formula & symmetry & case & functional & remark & result & lab value \\
\hline
B5NP4 & R3m & - & GFN1-xTB (tight binding) & - & isotropic shear modulus μ (Hill approximation) 129.3 GPa; E$_{Hill}$ 314.5 GPa; C11 344.7 GPa; C12 116.2 GPa; C13 77.21 GPa; C33 435.5 GPa & - \\
KEuHfNbO$_{6}$ & P4$_{2}$/mmc & - & SevenNet-0 (machine-learned potential) & - & isotropic shear modulus μ (Hill approximation) 92.41 GPa; E$_{Hill}$ 233.9 GPa; highest zone-center phonon frequency of the computed cell 834.2 cm-1; energy difference ΔE with respect to the F$\bar{4}$3m ordered configuration 4.543 meV per atom; VRH Poisson's ratio 0.266; speed of sound (longitudinal, polycrystalline) 6.560 km/s & - \\
GeSi$_{13}$ & R3m & - & Tersoff (force field) & - & isotropic shear modulus μ (Hill approximation) 52.38 GPa; E$_{Hill}$ 133.0 GPa; C11 176.9 GPa; C12 61.54 GPa; C13 49.99 GPa; C33 187.8 GPa & - \\
W3HfSi5 & Cm & - & MACE-MPA-0 (machine-learned potential) & - & isotropic shear modulus μ (Hill approximation) 117.3 GPa; E$_{Hill}$ 299.6 GPa; VRH Poisson's ratio 0.278; speed of sound (longitudinal, polycrystalline) 5.925 km/s; shear sound speed (polycrystalline) 3.287 km/s; θ$_{D}$ from elastic constants 444.0 K & - \\
Ta$_{6}$GaAl & Pm$\bar{3}$ & - & PET-OMat-S (machine-learned potential) & - & isotropic shear modulus μ (Hill approximation) 43.89 GPa; E$_{Hill}$ 121.8 GPa; C11 228.4 GPa; C12 155.2 GPa; C44 49.55 GPa & - \\
Th5Sn3 & P63/mcm & - & PET-OMat-S (machine-learned potential) & - & isotropic shear modulus μ (Hill approximation) 31.60 GPa; E$_{Hill}$ 82.30 GPa; C11 122.3 GPa; C12 74.22 GPa; C13 28.52 GPa; C33 123.4 GPa & - \\
CuAlO2 & P3m1 & - & SevenNet-0 (machine-learned potential) & - & isotropic shear modulus μ (Hill approximation) 24.95 GPa; E$_{Hill}$ 69.93 GPa; C11 185.1 GPa; C12 107.7 GPa; C13 86.84 GPa; C33 145.8 GPa & - \\
In$_{2}$GaSb$_{3}$ & Imm2 & - & PBEsol & doubtful & isotropic shear modulus μ (Hill approximation) 22.07 GPa; E$_{Hill}$ 56.97 GPa; VRH Poisson's ratio 0.291; calculated Vickers hardness (empirical relation) 3.332 GPa; speed of sound (longitudinal, polycrystalline) 3.637 km/s; shear sound speed (polycrystalline) 1.976 km/s & - \\
CaCeZr2O7 & Imma & - & MACE-MPA-0 (machine-learned potential) & - & isotropic shear modulus μ (Hill approximation) 75.53 GPa; E$_{Hill}$ 192.5 GPa; VRH Poisson's ratio 0.274; speed of sound (longitudinal, polycrystalline) 6.857 km/s; shear sound speed (polycrystalline) 3.825 km/s; θ$_{D}$ from elastic constants 527.6 K & - \\
hexagonal diamond Sn & P6$_{3}$/mmc & - & PET-MAD-S 1.6 (machine-learned potential) & - & isotropic shear modulus μ (Hill approximation) 20.07 GPa; E$_{Hill}$ 51.36 GPa; C11 68.50 GPa; C12 28.38 GPa; C13 19.41 GPa; C33 78.35 GPa & Sn (I41/amd): shear modulus 19 GPa (single crystal), Young's modulus 44.3 GPa (298 K) \\
Pb$_{2}$Si$_{2}$CGe$_{3}$ & Cmm2 & - & SevenNet-l3i5 (machine-learned potential) & - & isotropic shear modulus μ (Hill approximation) 20.82 GPa; E$_{Hill}$ 55.63 GPa; VRH Poisson's ratio 0.336; speed of sound (longitudinal, polycrystalline) 3.703 km/s; shear sound speed (polycrystalline) 1.840 km/s; θ$_{D}$ from elastic constants 214.2 K & - \\
InGaAsSb & Pmm2 & - & LDA & - & isotropic shear modulus μ (Hill approximation) 29.87 GPa; E$_{Hill}$ 76.24 GPa; VRH Poisson's ratio 0.276; calculated Vickers hardness (empirical relation) 4.510 GPa; speed of sound (longitudinal, polycrystalline) 4.114 km/s; shear sound speed (polycrystalline) 2.287 km/s & - \\
In2GaPAs2 & P3m1 & - & PET-OMat-S (machine-learned potential) & - & isotropic shear modulus μ (Hill approximation) 29.86 GPa; E$_{Hill}$ 75.65 GPa; C11 97.36 GPa; C12 33.48 GPa; C13 28.29 GPa; C33 112.2 GPa & - \\
Fe$_{2}$Co$_{2}$PdNi & Cm & - & EAM (force field) & - & isotropic shear modulus μ (Hill approximation) 47.94 GPa; E$_{Hill}$ 130.4 GPa; VRH Poisson's ratio 0.360; speed of sound (longitudinal, polycrystalline) 4.904 km/s; shear sound speed (polycrystalline) 2.296 km/s; θ$_{D}$ from elastic constants 336.0 K & - \\
Co$_{6}$MnO$_{8}$ & Fm$\bar{3}$m & - & PET-OMat-S (machine-learned potential) & not the ground state & isotropic shear modulus μ (Hill approximation) 61.36 GPa; E$_{Hill}$ 161.4 GPa; C11 223.8 GPa; C12 106.2 GPa; C44 63.13 GPa; VRH Poisson's ratio 0.315 & - \\
Au$_{3}$Cu$_{3}$In$_{2}$Sn & P3m1 & - & SevenNet-0 (machine-learned potential) & doubtful: it relaxed to a cell whose proportions differ from the given one's by over 8% & isotropic shear modulus μ (Hill approximation) 7.32 GPa; E$_{Hill}$ 21.22 GPa; C11 95.39 GPa; C12 72.31 GPa; C13 59.91 GPa; C33 69.92 GPa & - \\
ScTi$_{3}$C$_{4}$ & Cmmm & - & MACE-MPA-0 (machine-learned potential) & - & isotropic shear modulus μ (Hill approximation) 159.3 GPa; E$_{Hill}$ 384.7 GPa & - \\
Cd$_{2}$Zn$_{2}$S$_{3}$Se & Cm & - & Stillinger-Weber (force field) & - & isotropic shear modulus μ (Hill approximation) 36.50 GPa; E$_{Hill}$ 93.14 GPa; VRH Poisson's ratio 0.276; speed of sound (longitudinal, polycrystalline) 4.964 km/s; shear sound speed (polycrystalline) 2.762 km/s; θ$_{D}$ from elastic constants 321.9 K & - \\
Ni3AgInBi & P3m1 & - & PET-OMat-S (machine-learned potential) & - & isotropic shear modulus μ (Hill approximation) 25.27 GPa; E$_{Hill}$ 70.21 GPa; C11 153.2 GPa; C12 102.2 GPa; C13 72.57 GPa; C33 153.0 GPa & - \\
CsKCl$_{2}$ & R$\bar{3}$m & at 2 GPa & PET-OMAD-S (machine-learned potential) & - & isotropic shear modulus μ (Hill approximation) 9.16 GPa; E$_{Hill}$ 24.53 GPa; C11 36.61 GPa; C12 15.09 GPa; C13 23.07 GPa; C33 32.88 GPa & - \\
W$_{3}$HfO$_{8}$ & P2/m & - & PET-OMAD-S (machine-learned potential) & - & isotropic shear modulus μ (Hill approximation) 101.6 GPa; E$_{Hill}$ 269.2 GPa & - \\
LiAlCr$_{4}$S$_{8}$ & F$\bar{4}$3m & - & MACE-MPA-0 (machine-learned potential) & - & isotropic shear modulus μ (Hill approximation) 33.27 GPa; E$_{Hill}$ 88.01 GPa; C11 113.6 GPa; C12 67.14 GPa; C44 42.31 GPa; VRH Poisson's ratio 0.323 & - \\
HfV3O8 & Pmmm & - & PET-OMat-S (machine-learned potential) & - & isotropic shear modulus μ (Hill approximation) 105.1 GPa; E$_{Hill}$ 272.0 GPa; VRH Poisson's ratio 0.294; speed of sound (longitudinal, polycrystalline) 7.882 km/s; shear sound speed (polycrystalline) 4.255 km/s; θ$_{D}$ from elastic constants 636.7 K & - \\
Na$_{2}$Li$_{2}$SSe & R3m & - & SevenNet-0 (machine-learned potential) & - & isotropic shear modulus μ (Hill approximation) 8.60 GPa; E$_{Hill}$ 23.41 GPa; C11 37.22 GPa; C12 21.46 GPa; C13 23.62 GPa; C33 40.39 GPa & - \\